{"compound": "Au1 Pd2 Sn1", "space_group": "I-4m2", "system": "on the lattice of AuAg2Sn", "method": "GGA-PBEsol", "calculated band gap [eV]": 0.0}
{"compound": "TlAsF6", "space_group": "R-3", "method": "LDA", "calculated band gap [eV]": 4.7}
{"compound": "W2Ti2GeSi7", "space_group": "P4mm", "method": "HSE", "calculated band gap [eV]": 0.0}
{"compound": "Cd2 Mg5 O7", "space_group": "R3m", "method": "PBEsol0+SOC", "calculated band gap [eV]": 2.2}
{"compound": "Al4 As4 In1 N1", "space_group": "R3m", "method": "B1WC", "calculated band gap [eV]": 0.6}
{"compound": "Ge1 Pb3 S1 Se3", "space_group": "Cm", "system": "on the lattice of Pb3SnSSe3", "method": "RS-DDH+SOC", "calculated band gap [eV]": 0.7}
{"compound": "Nb2V3Fe", "space_group": "R-3m", "system": "-1.5% biaxial strain in the (0001) plane", "method": "GGA-PBEsol", "calculated band gap [eV]": 0.0}
{"compound": "BaSrTiTe2Se2", "space_group": "P21", "method": "GW (G₀W₀@r2SCAN)", "calculated band gap [eV]": 2.9}
{"compound": "Pd2AgSn", "space_group": "Fm-3m", "method": "HSE", "calculated band gap [eV]": 0.0}
{"compound": "In1 O4 V1", "space_group": "I41/a", "system": "on the lattice of ScVO4", "method": "r2SCAN+D3(BJ)", "calculated band gap [eV]": 2.1}
{"compound": "Mg2PbSiSb4", "space_group": "I-4", "system": "-0.8% biaxial strain in the (001) plane", "method": "HSE", "calculated band gap [eV]": 0.7}
{"compound": "MgZnSe2", "space_group": "Pmn21", "system": "on the lattice of MgCdSe2", "method": "SCAN+rVV10", "calculated band gap [eV]": 1.5}